Ag2H6P2IBr (space group Pm)
functional: r2SCAN
formation energy: -0.23 eV per atom

PbCaF4 (space group #141)
functional: PBEsol
formation energy: -3.13 eV per atom

MnAu4 (space group #12)
functional: SevenNet-l3i5 (machine-learned potential)
remark: not the ground state
formation energy: -0.07 eV per atom

Ti2GeSSe5 (space group #156)
functional: r2SCAN-L
remark: doubtful: it includes the strain energy of another functional's geometry
formation energy: -0.89 eV per atom

BaCdAu2Zn (space group #22)
functional: PBEsol
remark: doubtful: it relaxed to a cell whose proportions differ from the given one's by over 8%
formation energy: -0.45 eV per atom

NbPt2S2Se4 (space group #156)
functional: rVV10
formation energy: -0.53 eV per atom

Ag2ZnZrTe4 (space group #82)
functional: r2SCAN+SOC
remark: doubtful: it includes the strain energy of another functional's geometry
formation energy: -0.46 eV per atom

ZrPd5 (space group Cmmm)
functional: MACE-MPA-0 (machine-learned potential)
formation energy: -0.59 eV per atom

CuAg (space group #129)
functional: rev-vdW-DF2
formation energy: 0.06 eV per atom

RbTlSe (space group #160)
functional: PBEsol
formation energy: -0.69 eV per atom

ZrTa2CN2 (space group #107)
functional: rMS-RPBEl
remark: doubtful: it includes the strain energy of another functional's geometry
formation energy: -0.96 eV per atom

Cs3AsS3 (space group #160)
functional: PBEsol
formation energy: -0.95 eV per atom

In3Ga3As4Bi2 (space group #156)
functional: r2SCAN
formation energy: -0.22 eV per atom

PbZn4S2Se3 (space group R3m)
functional: LDA
remark: doubtful: it includes the strain energy of another functional's geometry
formation energy: -0.59 eV per atom

ZrTiSi (space group #139)
functional: PBEsol
formation energy: -0.83 eV per atom

WRu3AlGa (space group I4/mmm)
functional: r2SCAN
formation energy: -0.40 eV per atom

IrRh5Ni3 (space group P31m)
functional: HSE06
formation energy: -0.11 eV per atom

Ti2PtAu (space group #65)
functional: HSE06
remark: doubtful: it includes the strain energy of another functional's geometry
formation energy: -0.63 eV per atom

InAl4P5 (space group Imm2)
functional: MACE-MPA-0 (machine-learned potential)
formation energy: -0.54 eV per atom

Ti2NbAl3 (space group #65)
functional: rev-vdW-DF2
formation energy: -0.39 eV per atom

Ca2AlO4 (space group #139)
functional: r2SCAN+D3(BJ)
formation energy: -3.01 eV per atom

LaTa2Ge2 (space group #139)
functional: mBEEF
formation energy: -0.53 eV per atom

In2Al2PBi3 (space group #160)
functional: r2SCAN+D3(BJ)
formation energy: -0.04 eV per atom

HfTiZrPd (space group #99)
functional: HSE06
remark: doubtful: it includes the strain energy of another functional's geometry
formation energy: -0.32 eV per atom

Cu2SnSiS4 (space group #121)
functional: SevenNet-l3i5 (machine-learned potential)
formation energy: -0.41 eV per atom

Mg2Pd3Sb (space group P-3m1)
functional: PET-OMAD-S (machine-learned potential)
formation energy: -0.66 eV per atom

Hf4Pt4Zn3Hg (space group #2)
functional: MACE-MPA-0 (machine-learned potential)
formation energy: -0.79 eV per atom

TiTaHfRu3 (space group #156)
functional: r2SCAN+SOC
formation energy: -0.69 eV per atom

quaternary Heusler CrFeCoGa (space group F-43m)
functional: PET-OMat-S (machine-learned potential)
formation energy: -0.03 eV per atom

CsAu2F3 (space group Immm)
functional: r2SCAN+SOC
formation energy: -1.21 eV per atom

BaSrBi2B2S8 (space group Cm)
functional: r2SCAN
formation energy: -1.10 eV per atom

NbSi5C6 (space group #156)
functional: PET-OMAD-S (machine-learned potential)
formation energy: -0.12 eV per atom